DFT results

- Si0.5Ge0.5(100)-p(2×2) (clean, asymmetric-dimer model), S atom (bonded to H and C, and to Si of the surface) of intact adsorbed EtSH, coverage 0.82 per nm²: HSE06 ΔSCF on r2SCAN+rVV10 geometries (remark: its lab check passed, but had no case like this; one random arrangement of the alloy) S 2p3/2 binding energy (referenced to the vacuum level of the adsorbate-free surface, calibrated to one measured line) 169.16 eV
- Mn diffusion in bulk hcp Ru: r2SCAN meta-GGA (remark: this method missed its lab check) total activation energy for diffusion 4.98 eV